Computed values

1. PH₃S (P1̄, No. 2): r²SCAN+D4 calculated density 1.48 g/cm^3, energy above the convex hull of competing phases 33 meV atom⁻¹
2. Cs₂Mn₃S₄ (Ibam, No. 72): r2SCAN calculated density 3.89 g/cm^3, energy above the convex hull of competing phases -88 meV atom⁻¹, atomisation energy per atom 3.87 eV/atom [experiment: density = 3.83 g/cm³ (orthorhombic, single crystal, pycnometry)]
3. KNiMnS₂ (P4/nmm, No. 129): r2SCAN calculated density 3.67 g/cm^3, energy above the convex hull of competing phases 153 meV atom⁻¹, atomisation energy per atom 3.82 eV/atom, DOS(EF) 0.55 per eV per atom
4. CaPdSb (P6₃/mmc, No. 194): r2SCAN calculated density 6.00 g/cm^3, energy above the convex hull of competing phases 68 meV atom⁻¹, atomisation energy per atom 3.85 eV/atom, DOS(EF) 0.97 per eV per atom